Formula  System  Method  Remark  Maximum depth d_max of F below the topmost host atom (negative above it) [Å]  Closest-approach distance r_min of the projectile to any silicon atom [Å]
bare Si(100), with buckled dimers (p(2×2))  one impact of a neutral 5 eV F atom, incident along the normal, aimed at a point 0.1 Å from the highest Si atom, on a line that passes 0.10 Å from Si at the top and 1.82 Å from Si 1.4 Å below the top, slab at 0 K  r²SCAN molecular dynamics  one trajectory, not a mean  0.33  1.19